{"formula": "the gas-phase dissociation BMe2(O2CH)⁻ → BMe(O2CH)⁻ + CH3", "xc": "ωB97M-V//ωB97X-D3(BJ)", "remark": "not checked against measurements; the ion is at best metastable", "E_diss at 0 K [eV]": 2.56}
{"formula": "gas-phase dissociation In(OMe)3⁻ → In(OMe)2 + OCH3⁻", "xc": "ωB97M-V//ωB97X-D3(BJ)", "remark": "not checked against measurements", "E_diss at 0 K [eV]": 2.87}